KBaBi, slab model of the (11-20) surface, approximately 12 Å thick, with Au on the outermost K sites by EV93 (remark: doubtful) → WF 2.65 eV
Ni3Sb(100) slab (I4/mmm, tetragonal), t_film = 5.5 Å by DFT-LDA → WF 4.72 eV
YTiGe (I4/mmm), (100) surface, 8.0 Å film by r²SCAN → WF 3.51 eV
Hf3Zn2(101) slab (P4/mmm, tetragonal), t_film = 12.7 Å by WC → WF 3.48 eV
Ga2MnWO8(100) slab (Cmmm, orthorhombic), t_film = 9.5 Å by GGA-PBEsol → WF 7.26 eV
LaAuAs (P63/mmc), (11-20) surface, 8.8 Å film by N12 → WF 3.46 eV
Ti2MoCu (Fm-3m), (110) surface, 6.5 Å film by rev-vdW-DF2 → WF 4.50 eV
Rb4IrO4(010) slab (C2/m, monoclinic), t_film = 12.9 Å by GGA-PBEsol → WF 2.91 eV
L10 PdCd(110) slab, t_film = 4.2 Å by mBEEF → WF 4.25 eV
ScRu2P2(100) slab (I4/mmm, tetragonal), t_film = 7.9 Å by GGA-PBEsol → WF 4.56 eV
EuCuOSe(100) slab (P4/nmm, tetragonal), t_film = 5.9 Å by GGA-PBEsol → WF 4.27 eV
Zr4RhGa(100) slab (I422, tetragonal), t_film = 6.6 Å by HSE → WF 3.34 eV
TiMoSi4(001) slab (C2/m, monoclinic), t_film = 21.2 Å by HSE03 → WF 4.33 eV
TaCo4Ga3(100) slab (I4/mmm, tetragonal), t_film = 4.1 Å by GGA-PBEsol → WF 4.84 eV
Sc3HfC2Sb2(11-20) slab (P3m1, trigonal), t_film = 5.1 Å by GGA-PBEsol → WF 3.90 eV
SrAuP, (100) film, about 8 Å thick (on the ordered crystal's own axes), with Ag for the outermost Au by r²SCAN → WF 3.25 eV